When Al3VHf2 (space group P6_3/mmc) is calculated with DFT (r2SCAN), the Hf 5d PDOS per atom integrated over occupied states is 3.1, the centroid of the occupied Hf 5d PDOS (E_F = 0) is -1.66 eV, the V 3d PDOS per atom integrated over occupied states is 3.9, the centroid of the occupied V 3d PDOS (E_F = 0) is -1.41 eV, the Al 3p PDOS per atom integrated over occupied states is 2.4 and the centroid of the occupied Al 3p PDOS (E_F = 0) is -3.18 eV.

We ran DFT (r2SCAN) on HfCu2TeSe2 (space group C2/m) and found that its Cu 3d PDOS per atom integrated over occupied states is 9.7, its Cu 3d-band center vs. VBM (occupied states) is -2.59 eV, its Hf 5d PDOS per atom integrated over occupied states is 2.9, its Te 5s PDOS per atom integrated over occupied states is 1.8, its Te 5s-band center vs. VBM (occupied states) is -11.32 eV and its Te 5p PDOS per atom integrated over occupied states is 4.4.

We ran r²SCAN+U on LaTi4P6O24 (space group P1) and found that its La 5d PDOS per atom integrated over occupied states is 1.0, its La 5d-band center vs. VBM (occupied states) is -6.17 eV, its La 4f PDOS per atom integrated over occupied states is 0.2, its La 4f-band center vs. VBM (occupied states) is -4.83 eV, its Ti 3d PDOS per atom integrated over occupied states is 1.9 and its Ti 3d-band center vs. VBM (occupied states) is -6.06 eV.

When TaCsS3 (space group Pnma) is calculated with r²SCAN+rVV10, the Cs 5p PDOS per atom integrated over occupied states is 6.0, the Cs 5p-band center vs. VBM (occupied states) is -7.24 eV, the Ta 5d PDOS per atom integrated over occupied states is 3.6, the S 3p PDOS per atom integrated over occupied states is 4.6 and the S 3p-band center vs. VBM (occupied states) is -1.96 eV.

We ran DFT (r2SCAN) on Pt6MgGe (space group P4/mmm) and found that its Pt 5d PDOS per atom integrated over occupied states is 9.0, its centroid of the occupied Pt 5d PDOS (E_F = 0) is -3.43 eV, its Ge 4s PDOS per atom integrated over occupied states is 1.6, its centroid of the occupied Ge 4s PDOS (E_F = 0) is -8.53 eV, its Ge 4p PDOS per atom integrated over occupied states is 2.6 and its centroid of the occupied Ge 4p PDOS (E_F = 0) is -5.30 eV.

We ran DFT (r2SCAN) on K4Mo3O7(O2)4·2H2O (space group P-1) and found that its H 1s PDOS per atom integrated over occupied states is 0.3 and its H 1s-band center vs. VBM (occupied states) is -7.44 eV.

We ran r²SCAN+rVV10 on C7H5ClN4 (space group P-1) and found that its Cl 3p PDOS per atom integrated over occupied states is 5.1 and its Cl 3p-band center vs. VBM (occupied states) is -3.17 eV.

We ran r²SCAN+rVV10 on La2CaSe4 (space group Fd-3m) and found that its La 5d PDOS per atom integrated over occupied states is 1.7, its La 4f PDOS per atom integrated over occupied states is 0.2, its La 4f-band center vs. VBM (occupied states) is -0.58 eV, its Se 4p PDOS per atom integrated over occupied states is 4.9 and its Se 4p-band center vs. VBM (occupied states) is -1.08 eV.